Calculated properties

amorphous InGaZnO4, O atom (bonded to 1 In, 1 Ga and 2 Zn; 3.07 Å from the defect) at interstitial H (charge -1; as H on metal; nearest metals In at 1.9 Å, Ga at 2.0 Å, Zn at 2.6 Å, Ga at 3.1 Å and Zn at 3.4 Å) by LAK on r²SCAN geometries (remark: such values missed their lab check; a learned potential made the glass; usually not the lowest form at this charge) -> quadrupole coupling C_Q of ¹⁷O 2.57 MHz